First-principles data

## niobium monophosphide (space group I4_1md, #109), free-standing 1.75 nm thick (112) film, 16 atomic layers thick, inequivalent surfaces, Nb termination on top
r²SCAN results
remark: magnetic here, unlike the bulk, perhaps spuriously
relaxed interlayer spacing (layers 1 and 2 from the top): 0.017 Å
relaxed interlayer spacing (layers 2 and 3 from the top): 1.954 Å
relaxed interlayer spacing (layers 3 and 4 from the top): 0.435 Å

## Al2Sc (space group Fd-3m), free-standing 0.65 nm thick (111) film, 5 atomic layers, both faces Al-terminated and cut 1.64 Å above the next Sc layer
r²SCAN results
relaxed interlayer spacing (layers 1 and 2 from the top): 1.432 Å
relaxed interlayer spacing (layers 2 and 3 from the top): 0.726 Å
relaxed interlayer spacing (layers 3 and 4 from the top): 0.726 Å

## niobium disilicide (space group P6_222, #180), free-standing 1.32 nm thick (0001) film, 6-layer slab
r²SCAN results
relaxed interlayer spacing (layers 1 and 2 from the top): 2.193 Å
relaxed interlayer spacing (layers 2 and 3 from the top): 2.206 Å
relaxed interlayer spacing (layers 3 and 4 from the top): 2.197 Å

## HfAl3 (space group I4/mmm, #139), free-standing 2.96 nm thick (101) film, D0₂₂ structure, 33 atomic layers, Al-terminated on both faces with the cut 0.90 Å above the next Al layer
r²SCAN results
remark: partly reconstructed from the ideal cut
relaxed interlayer spacing (layers 1 and 2 from the top): 0.809 Å
relaxed interlayer spacing (layers 2 and 3 from the top): 0.723 Å
relaxed interlayer spacing (layers 3 and 4 from the top): 1.058 Å